When Fe5Ga3Si2 (Cmcm) is calculated with DFT-r2SCAN, the net magnetization is 0.00 μ_B/atom.

When indium(I) sulfide (In₂S) (P31m, #157) is calculated with r²SCAN+rVV10, the bulk modulus B is 30 GPa.

When Nd₂H₂SeS (P3̄m1, #164) is calculated with DFT-r2SCAN, the in-plane (ab) electron effective mass is 0.35 m₀ and the electron effective mass along [001] is 0.54 m₀.

We ran DFT-HSE06 on K₃VO₃Se (R3c, #161) and found that its calculated VBM–CBM gap is 4.25 eV.